Simulation summary

Formula & Functional & Remark & log10 of the reverse rate constant in s⁻¹ at 300 °C, per site at unit coverages \\
\hline
the reaction Nb(N(CH3)2)* + H* → Nb* + HN(CH3)2* on Si-terminated NbSi2(10-12) & harmonic transition-state theory on r²SCAN+rVV10//rev-vdW-DF2 & the same calculation in rev-vdW-DF2 missed its lab check on barriers; the surface itself rearranges & 3.8 \\